Calculated properties

- ordered In₀.₂₅Ga₀.₂₅Al₀.₅P₀.₂₅As₀.₇₅ (Amm2), aluminum-site zinc (Zn_Al), 1 in 8: PBEsol computed largest Eg near the Fermi energy 0.461 eV, computed energy separation between the highest filled and lowest empty states 0.000 eV
- B2 ScAg (Pm-3m), (110) surface, 7.2 Å film: r²SCAN+rVV10 WF 3.71 eV
- ordered In₀.₂₅Al₀.₇₅N (P3m1): PBEsol length of lattice vector a 3.206 angstrom, lattice parameter c 20.92 angstrom
- SiP₂ (Pbam), 2D form, 1 layer: rev-vdW-DF2 ionization potential 5.59 eV
- La₄O₄SSe (P2/m): PBEsol cell volume per atom 19.7 Å3/atom
- 4H-SnS₂ (P6₃mc), 2D form, 1 layer: rSCAN ionization potential 7.15 eV; vs experiment: SnS2 (P-3m1): ionisation energy 6.54 eV
- Al₂GaAs₃, (100) thin film, about 8 Å thick ({110} on the underlying cubic axes), with Sb for the outermost As: PBE ionization potential 4.62 eV
- ordered Cd₀.₅Zn₀.₅S (P3m1): HSE03 computed direct band gap 2.375 eV
- LiBiBr4 (C2/m): PBE+D3(BJ) length of lattice vector a 12.84 angstrom, b lattice parameter 4.048 angstrom, lattice parameter c 6.931 angstrom, crystallographic density Dx 4.997 g/cm^3, ⟨dNN⟩ 2.780 angstrom, β (conventional cell) 98.84 degrees
- ordered In₀.₅Ga₀.₅N (112̄0) surface (R3m), 10.2 Å film: HSE06@PBE ionization potential 6.06 eV
- alpha-HgNa (001) surface, 5.4 Å film: r2SCAN WF 2.78 eV
- ScAlN2 (P3m1), neutral Sc interstitial, 36-atom cell: LDA maximum host-atom displacement Δr_max 0.646 angstrom
- CsYCdN2 (P-4m2): PBE computed bandgap 0.28 eV
- Al₂CO (P6̄m2), neutral vacancy on the oxygen sublattice (V_O), 32-atom cell, from the pure elements: r2SCAN (remark: doubtful) formation enthalpy 5.91 eV
- Mn₂Sb (100) surface (P4/nmm), 7.7 Å film: RPBE (remark: not the ground state) magnetic moment per atom 2.02 μB per atom
- tetragonal perovskite TiPbO₃, lead-site indium (In_Pb), 16.7% In: RPBE+U total magnetic moment per cell 0.999 μB, maximum local spin moment 0.408 μB
- In5P4As (R3m), (11-20) surface, 6.4 Å film: AM05 electron affinity χ 4.32 eV
- AlPO₄ (001) surface (P2₁), 9.0 Å film: PBE0@PBE computed bandgap 6.43 eV; vs experiment: bulk AlPO4 (phase not stated): optical gap 8.1 eV
- wurtzite CdS, sulfur-site antimony (Sb_S), 1 in 18: PBEsol length of lattice vector a 4.139 angstrom, lattice parameter c 6.810 angstrom, mean dopant–neighbour distance over the 4 closest atoms 2.727 angstrom, relative change in volume per atom 1.780 %
- rock-salt YSe, selenium-site phosphorus (P_Se), 1 in 16: r2SCAN near-Fermi-level density of states (DOS, window half-width ≈ 0.4 eV) 0.486 states/eV per atom
- Bi2O2Se (I4/mmm): PBE computed bandgap 0.31 eV
- Al₃Pt₂ (101̄0) surface (P3̄m1), 14.6 Å film: PBEsol ⟨dNN⟩ 2.490 angstrom, height difference between the highest and lowest nuclei in the film 13.12 angstrom, shortest nearest-neighbor distance 2.440 angstrom
- CoMoSi (110) surface (F4̄3m), 9.7 Å film: PBEsol surface energy σ 2.12 J/m^2
- GaB3P4 (P-43m): LDA orientationally averaged effective hole mass (harmonic average) 0.241 m0